[DFT-r2SCAN] Ca₃Pd₂ in P4/mbm, No. 127, neutral Ca-site vacancy (VCa) (6-fold site), in the calcium-rich limit, using a cell of 30 atoms: defect formation enthalpy ΔHf = 2.56 eV
[DFT-PBEsol] Sr2ZnGa4Ge3 in P-4m2, neutral Ga vacancy (site 3 of 3), 30-atom cell, from the pure elements: defect formation enthalpy ΔHf = 0.80 eV
[DFT (LDA)] RhCu₇ in Fm-3m, No. 225, neutral interstitial C atom (Cᵢ), in the rhodium-rich limit, using a cell of 32 atoms (remark: doubtful: it includes the strain energy of another functional's geometry): defect formation enthalpy ΔHf = 1.31 eV
[PET-OMat-S (machine-learned potential)] Mg3ZrPt2 in Pmc21, neutral Mg vacancy (next to 8 Mg, 5 Pt and 2 Zr), 24-atom cell, from the pure elements: defect formation enthalpy ΔHf = 1.88 eV
[vdW-DF2] Ba₄Ni in Fdd2, No. 43, neutral interstitial H atom (Hᵢ), in the nickel-rich limit, using a cell of 30 atoms (remark: doubtful: it includes the strain energy of another functional's geometry): defect formation enthalpy ΔHf = -0.72 eV
[PET-OMat-S (machine-learned potential)] Hf₄NbC₅ in C2/m, No. 12, neutral Hf-site vacancy (VHf) (site 2 of 2), 30-atom supercell, referenced to the pure elements: defect formation enthalpy ΔHf = 7.79 eV
[r2SCAN-L] Y₂Ru₃PtSi₄ in P-4m2, No. 115, neutral Ru-site vacancy (VRu) (site 1 of 3), 30-atom supercell, referenced to the pure elements (remark: doubtful: it includes the strain energy of another functional's geometry): defect formation enthalpy ΔHf = 2.19 eV
[r2SCAN+rVV10] Ga₈TeSe₆S in P3m1, No. 156, neutral Se-site vacancy (VSe) (site 2 of 6), 48-atom supercell, referenced to the pure elements: defect formation enthalpy ΔHf = 3.31 eV
[optPBE-vdW] InGaAlAs₃ in P3m1, No. 156, neutral As-site vacancy (VAs) (next to 3 Al and 1 In), 24-atom supercell, referenced to the pure elements: defect formation enthalpy ΔHf = 3.13 eV
[BLYP+D3(BJ)] Cd₃Hg₂Te₅ in Cm, No. 8, neutral Cd-site vacancy (VCd) (site 2 of 3), 30-atom supercell, referenced to the pure elements (remark: doubtful: it includes the strain energy of another functional's geometry): defect formation enthalpy ΔHf = 1.95 eV
[DFT-r2SCAN] W₃MoN₄ in Pmn2₁, No. 31, neutral Mo-site vacancy (VMo), 32-atom supercell, referenced to the pure elements: defect formation enthalpy ΔHf = -2.28 eV
[DFT-r2SCAN] TaNb₃AsP₃ in Cm, No. 8, neutral As-on-Nb antisite defect (AsNb) (site 1 of 6), 32-atom supercell, referenced to the pure elements: defect formation enthalpy ΔHf = 4.84 eV
[r2SCAN+D3(BJ)-ATM] Hf5Zn in P4/mmm, neutral Hf vacancy (site 2 of 3), 24-atom cell, Zn-rich (remark: doubtful: it includes the strain energy of another functional's geometry): defect formation enthalpy ΔHf = 2.48 eV
[HSE06+D3(BJ)] Po₂Bi₂Se in R-3m, No. 166, neutral Se-on-Bi antisite defect (SeBi), 35-atom supercell, referenced to the pure elements (remark: doubtful: it includes the strain energy of another functional's geometry): defect formation enthalpy ΔHf = 1.58 eV
[PET-MAD-S 1.6 (machine-learned potential)] PtNi₃Al₄ in I4/mmm, No. 139, neutral Al-on-Pt antisite defect (AlPt), 32-atom supercell, referenced to the pure elements: defect formation enthalpy ΔHf = 2.68 eV
[MACE-MPA-0 (machine-learned potential)] In₃GaAl₃P₇ in Imm2, No. 44, neutral In-site vacancy (VIn) (site 3 of 3), 28-atom supercell, referenced to the pure elements: defect formation enthalpy ΔHf = 3.52 eV
[PET-OMat-S (machine-learned potential)] SrCa₈Pd₆ in R-3, No. 148, neutral Pd-site vacancy (VPd), 30-atom supercell, referenced to the pure elements: defect formation enthalpy ΔHf = 1.55 eV
[r2SCAN+SOC] Y₄AuGaO in P2₁/m, No. 11, neutral Au-site vacancy (VAu), 28-atom supercell, referenced to the pure elements (remark: doubtful: it includes the strain energy of another functional's geometry): defect formation enthalpy ΔHf = 3.26 eV
[DFT-HSE06] RuNiAl₁₂ in Amm2, No. 38, neutral Al-site vacancy (VAl) (next to 9 Al and 2 Ni), 28-atom supercell, referenced to the pure elements (remark: doubtful: it includes the strain energy of another functional's geometry): defect formation enthalpy ΔHf = 0.00 eV
[vdW-DF-cx] YGaSe₂ in R-3m, No. 166, neutral Se-on-Ga antisite defect (SeGa), 28-atom supercell, referenced to the pure elements (remark: doubtful: it includes the strain energy of another functional's geometry): defect formation enthalpy ΔHf = 2.55 eV
[optB88-vdW] TaNbWMo in Cmm2, neutral Ta-on-W antisite, 36-atom cell, from the pure elements (remark: doubtful: it includes the strain energy of another functional's geometry): defect formation enthalpy ΔHf = 0.03 eV
[SevenNet-0 (machine-learned potential)] PdAu₆Cu in P4/mmm, No. 123, neutral Au-on-Cu antisite defect (AuCu), 32-atom supercell, referenced to the pure elements: defect formation enthalpy ΔHf = 0.14 eV
[DFT-r2SCAN] In₂Ga₃P₃Sb₂ in Cm, No. 8, neutral Sb-on-Ga antisite defect (SbGa) (next to 4 P), 30-atom supercell, referenced to the pure elements: defect formation enthalpy ΔHf = 1.71 eV
[PET-OMAD-S (machine-learned potential)] Cs2GeSe4 in P-1, neutral Ge vacancy, 28-atom cell, from the pure elements: defect formation enthalpy ΔHf = 1.72 eV
[WC] Zr₅Zn₂Sn in Fmmm, No. 69, neutral Zn-site vacancy (VZn) (site 1 of 2), 32-atom supercell, referenced to the pure elements (remark: doubtful: it includes the strain energy of another functional's geometry): defect formation enthalpy ΔHf = 1.55 eV
[DFT-HSE06] TiMo₃Se₃Te₅ in P1, No. 1, neutral Ti-on-Mo antisite defect (TiMo) (next to 1 Se and 5 Te), 24-atom supercell, referenced to the pure elements (remark: doubtful: it includes the strain energy of another functional's geometry): defect formation enthalpy ΔHf = -0.47 eV
[SevenNet-0 (machine-learned potential)] CoAl₃ in P4₂/mnm, No. 136, neutral Al-site vacancy (VAl) (2-fold site), in the aluminum-rich limit, using a cell of 32 atoms: defect formation enthalpy ΔHf = 0.83 eV
[rSCAN] In₇AlP₇As in Pm, No. 6, neutral In-site vacancy (VIn) (site 4 of 7), 32-atom supercell, referenced to the pure elements (remark: doubtful: it includes the strain energy of another functional's geometry): defect formation enthalpy ΔHf = 4.44 eV
[DFT (LDA)] SrPtSb in P-6m2, No. 187, neutral Sb-site vacancy (VSb), 24-atom supercell, referenced to the pure elements (remark: doubtful: it includes the strain energy of another functional's geometry): defect formation enthalpy ΔHf = 3.37 eV
[DFT-PBEsol] HfPtGe in Pnma, neutral Ge-on-Pt antisite, 24-atom cell, from the pure elements: defect formation enthalpy ΔHf = 2.75 eV
[DFT-PBEsol] MgZr₃N in Cmcm, No. 63, neutral Zr-on-Mg antisite defect (ZrMg), 30-atom supercell, referenced to the pure elements: defect formation enthalpy ΔHf = 0.15 eV
[PET-OMAD-S (machine-learned potential)] Hf₃Pd₂Al₇ in C2/m, No. 12, neutral Pd-on-Hf antisite defect (PdHf) (20-fold site), 36-atom supercell, referenced to the pure elements: defect formation enthalpy ΔHf = 1.46 eV